crystal, symmetry, system, theory, remark, substitution energy [eV]
AlAs3Ga3P, Pmm2, "Hg dopant on an Al site (Hg_Al), 1 of 4 replaced", HSE06, doubtful, 2.38
L12 Pt3Sn, -, "Ga dopant on a Sn site (Ga_Sn), 1 of 8 replaced", PBEsol, -, -0.26
C3Cu2S3, P-1, "B dopant on a C site (B_C) (site 3 of 3), 1 of 12 replaced", HSE06, -, 0.11
CoZnSb, F-43m, "P substituting for Sb, 1 in 8", r²SCAN, -, -0.19
Ta2Mo3, I4/mmm, "Re substituting for Mo (14-fold site), 1 in 15", MACE-MPA-0 (machine-learned potential), -, -0.24
trirutile O6Ta2Zn, -, "Cr dopant on a Zn site (Cr_Zn), 1 of 4 replaced", HSE06, doubtful: it includes the strain energy of another functional's geometry, -0.48
TiCr2, Fd-3m, "Lu substituting for Ti, 1 in 8", HSE06, -, 2.20
TiAl, P3m1, "Nb substituting for Ti (site 1 of 5), 1 in 20", r²SCAN, -, 0.25
Ge4Pt3RuSr2, P-4m2, "Ag dopant on a Pt site (Ag_Pt) (4-fold site), 1 of 9 replaced", r²SCAN, -, 1.88
CdMgSe4Zn2, Pmm2, "Hg dopant on a Mg site (Hg_Mg), 1 of 4 replaced", r2SCAN+SOC, doubtful: it includes the strain energy of another functional's geometry, 2.40
CTi2, I41/amd, "Na dopant on a Ti site (Na_Ti), 1 of 16 replaced", HSE06, -, 4.37
Pt2Se6Ta, P-3m1, "Bi dopant on a Ta site (Bi_Ta), 1 of 4 replaced", PET-OMat-S (machine-learned potential), doubtful: it includes the strain energy of another functional's geometry, 1.65
BaO4Sr3, Pm-3m, "S dopant on an O site (S_O) (next to 6 Sr), 1 of 16 replaced", r²SCAN, doubtful, 1.65
CuMg6Pd2, P-3m1, "Au dopant on a Cu site (Au_Cu), 1 of 4 replaced", optB86b-vdW, doubtful: it includes the strain energy of another functional's geometry, -1.10
GeSi2Sn3, Cm, "As dopant on a Sn site (As_Sn) (site 2 of 6), 1 of 18 replaced", r2SCAN+rVV10+SOC, doubtful: it includes the strain energy of another functional's geometry, 0.50
KTaO3, Pm-3m, "Li substituting for Ta, 1 in 8", GAM, -, 10.69
BiIO4, Pca21, "P dopant on an O site (P_O) (site 2 of 4), 1 of 16 replaced", LDA, doubtful: it includes the strain energy of another functional's geometry, 4.99
Ta4Al5, I4/mmm, "Sn substituting for Al (next to 8 Al and 4 Ta), 1 in 15", HSE06, -, 1.28
Pd5Se4, P21/c, "P dopant on a Se site (P_Se) (site 1 of 2), 1 of 16 replaced", PBEsol, -, 0.13
AgPd4Zn5, P4/mmm, "Pt dopant on an Ag site (Pt_Ag), 1 of 4 replaced", r²SCAN, doubtful: it includes the strain energy of another functional's geometry, -1.27
CdI2-type HfTe2, -, "Na dopant on a Hf site (Na_Hf), 1 of 9 replaced", optPBE-vdW, -, 2.17
MnGa5, I4/mcm, "Ge substituting for Ga (9-fold site), 1 in 20", r²SCAN, -, 0.17
Nb6Mo5Al, C2/m, "Sc substituting for Nb (next to 2 Al, 6 Mo and 6 Nb), 1 in 12", vdW-DF-cx, doubtful: it includes the strain energy of another functional's geometry, 0.41
C2TaZr, R-3m, "Ti dopant on a Zr site (Ti_Zr), 1 of 8 replaced", PBEsol, -, 0.28